Computed values

MoP (Pnma) was studied in r2SCAN, where its plasma frequency equals 3.44 eV, its rms Fermi velocity equals 3.76 ×10⁵ m/s, its resistivity times mean free path equals 16.4 ×10⁻¹⁶ Ω m², its lowest plasma frequency equals 2.63 eV, its highest plasma frequency equals 3.96 eV and its resistivity times mean free path along best axis equals 12.6 ×10⁻¹⁶ Ω m².
Within r2SCAN, GdNiC2 (Amm2, #38) is found to have a plasma frequency of 1.84 eV, a rms Fermi velocity of 2.55 ×10⁵ m/s, a resistivity times mean free path of 41.6 ×10⁻¹⁶ Ω m², a lowest plasma frequency of 1.32 eV, a highest plasma frequency of 2.54 eV and a resistivity times mean free path along best axis of 24.1 ×10⁻¹⁶ Ω m².
Ti2RhAu6 (C2/m) was studied in r2SCAN, where its plasma frequency equals 2.77 eV, its rms Fermi velocity equals 3.29 ×10⁵ m/s, its resistivity times mean free path equals 24.4 ×10⁻¹⁶ Ω m², its lowest plasma frequency equals 1.99 eV, its highest plasma frequency equals 3.48 eV and its resistivity times mean free path along best axis equals 17.6 ×10⁻¹⁶ Ω m².
Within r2SCAN, TiTaW14 (Cmmm, #65) is found to have a plasma frequency of 5.86 eV, a rms Fermi velocity of 7.69 ×10⁵ m/s, a resistivity times mean free path of 12.1 ×10⁻¹⁶ Ω m², a lowest plasma frequency of 5.70 eV, a highest plasma frequency of 5.95 eV and a resistivity times mean free path along best axis of 11.7 ×10⁻¹⁶ Ω m².
Sr2Rh3Ir (R-3m, #166) was studied in r2SCAN, where its plasma frequency equals 4.20 eV, its rms Fermi velocity equals 4.10 ×10⁵ m/s, its resistivity times mean free path equals 13.2 ×10⁻¹⁶ Ω m², its lowest plasma frequency equals 4.04 eV, its highest plasma frequency equals 4.52 eV and its resistivity times mean free path along best axis equals 11.6 ×10⁻¹⁶ Ω m².
Within r2SCAN, SrCaPt4 (F-43m) is found to have a plasma frequency of 4.66 eV, a rms Fermi velocity of 4.78 ×10⁵ m/s and a resistivity times mean free path of 11.9 ×10⁻¹⁶ Ω m².
Within r2SCAN, Cu5Zn7In (Imm2, #44) is found to have a plasma frequency of 5.21 eV, a rms Fermi velocity of 9.36 ×10⁵ m/s, a resistivity times mean free path of 18.1 ×10⁻¹⁶ Ω m², a lowest plasma frequency of 5.09 eV, a highest plasma frequency of 5.29 eV and a resistivity times mean free path along best axis of 17.8 ×10⁻¹⁶ Ω m².
Within r²SCAN+rVV10, Ba4Rh2AgZn (P-6m2, #187) is found to have a plasma frequency of 2.35 eV, a rms Fermi velocity of 3.39 ×10⁵ m/s, a resistivity times mean free path of 33.2 ×10⁻¹⁶ Ω m², a lowest plasma frequency of 2.27 eV, a highest plasma frequency of 2.50 eV and a resistivity times mean free path along best axis of 32.1 ×10⁻¹⁶ Ω m².
Within r2SCAN, LiMgPd2In2 (P-3m1, #164) is found to have a plasma frequency of 6.10 eV, a rms Fermi velocity of 9.87 ×10⁵ m/s, a resistivity times mean free path of 13.4 ×10⁻¹⁶ Ω m², a lowest plasma frequency of 6.01 eV, a highest plasma frequency of 6.15 eV and a resistivity times mean free path along best axis of 13.3 ×10⁻¹⁶ Ω m².
Within r2SCAN, YMg11Pt (C2/m, #12) is found to have a plasma frequency of 4.56 eV, a rms Fermi velocity of 6.06 ×10⁵ m/s, a resistivity times mean free path of 15.7 ×10⁻¹⁶ Ω m², a lowest plasma frequency of 4.46 eV, a highest plasma frequency of 4.75 eV and a resistivity times mean free path along best axis of 15.1 ×10⁻¹⁶ Ω m².
ZrV2B2 (I4/mmm, #139) was studied in r2SCAN, where its plasma frequency equals 4.86 eV, its rms Fermi velocity equals 5.12 ×10⁵ m/s, its resistivity times mean free path equals 11.2 ×10⁻¹⁶ Ω m², its lowest plasma frequency equals 4.70 eV, its highest plasma frequency equals 4.93 eV and its resistivity times mean free path along best axis equals 10.8 ×10⁻¹⁶ Ω m².
Ca2Zn5Si3 (P4mm, #99) was studied in r2SCAN, where its plasma frequency equals 4.26 eV, its rms Fermi velocity equals 7.55 ×10⁵ m/s, its resistivity times mean free path equals 21.6 ×10⁻¹⁶ Ω m², its lowest plasma frequency equals 2.20 eV, its highest plasma frequency equals 4.99 eV and its resistivity times mean free path along best axis equals 16.3 ×10⁻¹⁶ Ω m².